Calculated properties

formula	case	functional	remark	result
Mo(CO)5* on a-Ta2O5 (4.7 OH/nm², formed via Mo(CO)6 → Mo(CO)5* + CO)	reaction Mo(CO)5* + H2 → Mo(CO)4(H2)* + CO, 1.27 nm² cell, gas at 10 Pa	transition-state theory on rev-vdW-DF2//r2SCAN+rVV10	not checked against measurements; one patch of a glass that a learned potential made; the adsorbed and transition states count from slightly different forms of the surface; the ligand could probably leave far faster unaided; the reference surface relaxed to a lower form; the saddle may be that of another motion; the slab has a lower form	log10(r_net / s⁻¹) per site at 150 °C, competing reactions neglected -6.6; log10(r_net / s⁻¹) per site at 250 °C, competing reactions neglected -4.2; log10(r_net / s⁻¹) per site at 350 °C, competing reactions neglected -2.6; log10(r_net / s⁻¹) per site at 450 °C, competing reactions neglected -1.4
Cu2O(100) with 5.6 bridging OH/nm² (model of native copper oxide)	reaction Ru(EtCp)2 → C14H17Ru* + H* (by C-H scission, and then H2O leaves to the gas; Ru(EtCp)2 = bis(ethylcyclopentadienyl)ruthenium) at a full inhibitor layer of acetylacetone (enol) (bound by Hacac + OH* → C5H7O2* + H2O; 2.8 per nm²), 1.43 nm² cell, gas at 10 Pa	transition-state theory on rev-vdW-DF2//r2SCAN+rVV10	not checked against measurements; the product can fall back, so it assumes a further step that takes 1 s; with estimated vibrations	log10(r_net / s⁻¹) per site at 150 °C, competing reactions neglected -34.6; log10(r_net / s⁻¹) per site at 250 °C, competing reactions neglected -27.7; log10(r_net / s⁻¹) per site at 350 °C, competing reactions neglected -22.8